Calculated properties

## strontium and silicon co-doped zinc blende GaN, 4.17 at.% Sr and 4.17 at.% Si on the cation sublattice, fully relaxed, single Ga₄₄Sr₂Si₂N₄₈ SQS
GGA-PBEsol results
remark: not checked against measurements
energy relative to the wurtzite phase: 29.4 meV per formula unit

## zinc blende Al0.75Sc0.25N with Zn on 4.17% of the cation sites and Hf on 4.17% of the cation sites, stress-free, one quasi-random Al32Sc12Hf2Zn2N48 cell
r²SCAN results
remark: not checked against measurements
energy relative to the wurtzite phase: 106.6 meV per formula unit

## AlN constrained to the flat-layered hexagonal structure with Y (25% of total cations) segregated to every second cation layer along [0001], Al₃₆Y₁₂N₄₈ cell at its equilibrium lattice parameters
GGA-PBEsol results
remark: not checked against measurements
energy relative to the wurtzite phase: 163.2 meV per formula unit

## vacancy-compensated Zr-doped zinc-blende ZnO (Zr on 2.08% and vacancies on 2.08% of cation sites), fully relaxed, single Zn₄₆ZrO₄₈ SQS
r²SCAN results
remark: not checked against measurements
energy relative to the wurtzite phase: 24.2 meV per formula unit

## zinc blende GaN with Be on 4.17% of the cation sites and Hf on 4.17% of the cation sites, stress-free, one quasi-random Ga44Be2Hf2N48 cell
GGA-PBEsol results
remark: not checked against measurements
energy relative to the wurtzite phase: 22.2 meV per formula unit

## Li+Al co-substituted rocksalt ZnO (cation-site fractions: 16.7% Li, 16.7% Al), fully relaxed, single Zn₃₂Li₈Al₈O₄₈ SQS
LDA results
remark: the same calculation in r2SCAN+rVV10 missed its lab check
energy relative to the wurtzite phase: 48.2 meV per formula unit

## vacancy-compensated Y-doped zinc-blende ZnO (Y on 8.33% and vacancies on 4.17% of cation sites), fully relaxed, single Zn₄₂Y₄O₄₈ SQS
LDA results
remark: not checked against measurements
energy relative to the wurtzite phase: 4.2 meV per formula unit

## rock salt AlN with Si on 8.33% of the cation sites and C on 8.33% of the anion sites, stress-free, one quasi-random Al44Si4C4N44 cell
r2SCAN+rVV10 results
remark: this method missed its lab check
energy relative to the wurtzite phase: 399.4 meV per formula unit

## GaN in the flat-layer P6_3/mmc-type hexagonal structure (planarity imposed), with Ca on 33.3% and Nb on 16.7% of cation sites, fully relaxed, single Ga₂₄Ca₁₆Nb₈N₄₈ SQS
LDA results
remark: not checked against measurements
energy relative to the wurtzite phase: 95.3 meV per formula unit

## yttrium-doped, cation-deficient Zn₀.₆₇Mg₀.₃₃O, hexagonal BN-like polymorph with planarity enforced, 12.5% dopant and 6.25% compensating vacancies on cation sites, fully relaxed, single Zn₂₃Mg₁₆Y₆O₄₈ SQS
HSE06 on r2SCAN+rVV10 geometries results
remark: not checked against measurements
energy relative to the wurtzite phase: 21.1 meV per formula unit

## beryllium and zirconium co-doped zinc blende GaN, 8.33 at.% Be and 8.33 at.% Zr on the cation sublattice, fully relaxed, single Ga₄₀Be₄Zr₄N₄₈ SQS
GGA-PBEsol results
remark: not checked against measurements
energy relative to the wurtzite phase: 6.7 meV per formula unit

## Li+Ta co-substituted rocksalt GaN (cation-site fractions: 4.17% Li, 4.17% Ta), fully relaxed, single Ga₄₄Li₂Ta₂N₄₈ SQS
HSE06 on r2SCAN+rVV10 geometries results
remark: the same calculation in r2SCAN+rVV10 missed its lab check
energy relative to the wurtzite phase: 796.6 meV per formula unit

## zinc blende AlN with Be on 16.7% of the cation sites and Ti on 16.7% of the cation sites, stress-free, one quasi-random Al32Be8Ti8N48 cell
GGA-PBEsol results
remark: not checked against measurements
energy relative to the wurtzite phase: 40.7 meV per formula unit

## rocksalt-structured Zn₀.₆₇Mg₀.₃₃O with substitutional Sr at a cation fraction of 4.17%, fully relaxed, single Zn₃₀Mg₁₆Sr₂O₄₈ SQS
HSE06 on r2SCAN+rVV10 geometries results
remark: the same calculation in r2SCAN+rVV10 missed its lab check
energy relative to the wurtzite phase: 131.6 meV per formula unit

## layered hexagonal (held flat) AlN with Be on 8.33% of the cation sites and Zr on 8.33% of the cation sites, stress-free, one quasi-random Al40Be4Zr4N48 cell
r2SCAN+rVV10 results
remark: not checked against measurements
energy relative to the wurtzite phase: 179.2 meV per formula unit

## Zn+Si co-substituted rocksalt Al₀.₇₅Sc₀.₂₅N (cation-site fractions: 4.17% Zn, 4.17% Si), fully relaxed, single Al₃₂Sc₁₂Si₂Zn₂N₄₈ SQS
r²SCAN results
remark: the same calculation in r2SCAN+rVV10 missed its lab check
energy relative to the wurtzite phase: 247.4 meV per formula unit

## vacancy-compensated Al-doped zinc-blende ZnO (Al on 12.5% and vacancies on 6.25% of cation sites), fully relaxed, single Zn₃₉Al₆O₄₈ SQS
LDA results
remark: not checked against measurements
energy relative to the wurtzite phase: 19.7 meV per formula unit

## zinc blende GaN with Mg on 6.25% of the cation sites and W on 2.08% of the cation sites, stress-free, one quasi-random Ga44Mg3WN48 cell
GGA-PBEsol results
remark: not checked against measurements
energy relative to the wurtzite phase: 6.2 meV per formula unit

## layered hexagonal (held flat) AlN with In on 8.33% of the cation sites and Gd on 8.33% of the cation sites, stress-free, one quasi-random Al40In4Gd4N48 cell
LDA results
remark: not checked against measurements
energy relative to the wurtzite phase: 240.6 meV per formula unit

## zinc blende GaN with Be on 25% of the cation sites and Zr on 25% of the cation sites, stress-free, one quasi-random Ga24Be12Zr12N48 cell
GGA-PBEsol results
remark: not checked against measurements
energy relative to the wurtzite phase: 78.1 meV per formula unit

## rock salt ZnO with Li on 8.33% of the cation sites and compensating vacancies on 4.17% of the O sites, stress-free, one quasi-random Zn44Li4O46 cell
r2SCAN+rVV10 results
remark: this method missed its lab check
energy relative to the wurtzite phase: 88.4 meV per formula unit

## GaN in the flat-layer P6_3/mmc-type hexagonal structure (planarity imposed), with Li on 4.17% and Nb on 4.17% of cation sites, fully relaxed, single Ga₄₄Li₂Nb₂N₄₈ SQS
r²SCAN results
remark: not checked against measurements
energy relative to the wurtzite phase: 388.9 meV per formula unit

## GaN in the flat-layer P6_3/mmc-type hexagonal structure (planarity imposed), with Sr on 12.5% and Zr on 12.5% of cation sites, fully relaxed, single Ga₃₆Sr₆Zr₆N₄₈ SQS
LDA results
remark: not checked against measurements
energy relative to the wurtzite phase: 308.6 meV per formula unit

## GaN in the flat-layer P6_3/mmc-type hexagonal structure (planarity imposed), with Be on 12.5% and Hf on 12.5% of cation sites, fully relaxed, single Ga₃₆Be₆Hf₆N₄₈ SQS
GGA-PBEsol results
remark: not checked against measurements
energy relative to the wurtzite phase: 307.1 meV per formula unit